* strontium tin arsenide SrSnAs in P2$_{1}$/m: GGA-PBEsol a 4.276 Å, length of lattice vector b 4.187 Å, lattice parameter c 9.685 Å, calculated density 5.522 g/cm3, avg. NN distance r$_{NN}$ 2.926 Å, average distance between As and its 2 nearest neighbours 2.532 Å
* intermetallic Hf$_{2}$Cr$_{3}$Mn in R$\bar{3}$m, ε_[11$\bar{2}$0] = +3.6%, uniaxial: r²SCAN a 4.960 Å, lattice parameter c 12.03 Å, calculated density 10.78 g/cm3, avg. NN distance r$_{NN}$ 2.600 Å, minimum first-shell coordination distance d$_{min}$ of Mn 2.464 Å, maximum first-shell bond length around manganese 2.480 Å
* Cu$_{2}$STe in P$\bar{4}$m2: r²SCAN a 3.811 Å, lattice parameter c 5.686 Å, calculated density 5.764 g/cm3, avg. NN distance r$_{NN}$ 2.308 Å
* intermetallic Y$_{3}$Zn$_{2}$Al in C2/m: r²SCAN a 8.767 Å, length of lattice vector b 5.064 Å, lattice parameter c 6.216 Å, calculated density 5.108 g/cm3, avg. NN distance r$_{NN}$ 3.089 Å, average distance between Al and its 8 nearest neighbours 3.115 Å